{"formula": "clinoenstatite (MgSiO₃)", "sg": "P2₁/c", "xc": "DFT (r2SCAN)", "% change in a per 1% change in cell volume": 0.20, "per cent change in b-axis length for a unit-cell volume change of 1 per cent": 0.41, "axial strain εc (%) at a volume strain of 1%": 0.34}
{"formula": "LaAgOS", "sg": "P4/nmm", "xc": "DFT (r2SCAN)", "% change in a per 1% change in cell volume": 0.23, "axial strain εc (%) at a volume strain of 1%": 0.54}
{"formula": "Ba₅Cr₅O₁₄", "sg": "C2/m", "xc": "r2SCAN+U", "% change in a per 1% change in cell volume": 0.36, "per cent change in b-axis length for a unit-cell volume change of 1 per cent": 0.36, "axial strain εc (%) at a volume strain of 1%": 0.28}
{"formula": "MgCdZn₂Se₄", "sg": "I4̄2m", "xc": "r2SCAN+rVV10", "% change in a per 1% change in cell volume": 0.36, "axial strain εc (%) at a volume strain of 1%": 0.28}